compound & symmetry & case & method & remark & surface formation energy [J/m^2] \\
\hline
V$_3$NiO(131) & Cmcm & spin-restricted & DFT-r2SCAN & - & 2.09 \\
Zr$_3$TiO(211) & Pm$\bar{3}$m & - & DFT-r2SCAN & - & 1.94 \\
Tl2Mg12Zn12Te13Se13 & R3 & (10-11) surface & DFT-r2SCAN & - & 0.41 \\
ZrNiGe & P-62m & (21-31) surface, no spin & r²SCAN+rVV10 & - & 2.16 \\
CdRh$_2$S$_4$(311) & Fd$\bar{3}$m & - & DFT-r2SCAN & may be polar & 1.03 \\
BeSi$_3$As$_2$(001) & I$\bar{4}$m2 & - & DFT-r2SCAN & - & 1.00 \\
Ba$_3$Sn$_2$Te$_6$(01$\bar{1}$2) & R$\bar{3}$c & - & DFT-r2SCAN & perhaps lowered by a distortion & 0.32 \\
Li$_2$Ni$_2$Ga$_2$Si(01$\bar{1}$5) & R$\bar{3}$m & spin-restricted & DFT-PBEsol & - & 0.92 \\
NbNi$_8$(301) & I4/mmm & - & DFT-r2SCAN & - & 2.26 \\
Rb$_2$Na(21$\bar{3}$0) & P6$_3$/mmc & - & r²SCAN+rVV10 & - & 0.10 \\
PdRuSbTe$_3$(110) & Pca2$_1$ & - & r²SCAN+rVV10 & - & 0.95 \\
Nd2WO6 & I41/acd & (114) surface & DFT-r2SCAN & - & 0.83 \\
Ag$_{13}$Zn$_2$(100) & P$\bar{1}$ & - & DFT-r2SCAN & - & 1.01 \\
Zr$_2$ZnN(13$\bar{2}$) & C2/m & - & DFT (LDA) & - & 1.64 \\
CsScPt$_3$(0001) & P$\bar{3}$m1 & - & r²SCAN+rVV10 & - & 0.07 \\
K$_3$LaF$_6$(312) & Ia$\bar{3}$ & - & r²SCAN+rVV10 & - & 0.49 \\